Computed values

- La2B7C (P4bm), non-spin-polarized: GGA-PBE formation energy -0.42 eV/atom
- Ba2CuHgO4 (P4/mmm): r²SCAN volume 18.2 Å³/atom
- Pb2SnIF5 (Cm): optB86b-vdW calculated excess of a free layer's least direct gap over its band gap 0.37 eV, depth of a free layer's highest filled level below the vacuum's 6.04 eV, step in the vacuum level across a free layer 1.41 eV, calculated excess of a free layer's band gap over the crystal's 0.13 eV, net moment of a free layer 0 μB per nm²
- Th3Co3Sb4 (I-43d): r²SCAN density 10.09 g/cm³, energy above competing phases 67 meV/atom, cohesive energy 4.93 eV/atom, states at Fermi level 0.85 per eV per atom
- Li2MnCrO4 (C2/c): PBE+U largest atomic moment 3.36 μB, magnetisation 0.00 T, lead of parallel spins over the best other order -41 meV per magnetic atom
- Ca2Cu3O4Cl2 (I4/mmm): r²SCAN formation energy -1.73 eV/atom
- RbYTe2 (P-3m1): r²SCAN+rVV10 volume 37.2 Å³/atom
- NaWSbO6 (Pc): r²SCAN calculated band gap 2.24 eV